DFT results

DFT-r2SCAN gives tetragonal SnAlMn (I4mm) a shear modulus (Hill average) of 93.62 GPa, a Young's modulus (Hill average) of 229.6 GPa, an elastic constant C11 of 240.5 GPa, an elastic constant C12 of 81.30 GPa and an elastic constant C13 of 102.7 GPa.
DFT-HSE06 predicts that orthorhombic VMo<sub>2</sub>Si<sub>6</sub> (C222) has a calculated band gap of 0.0 eV.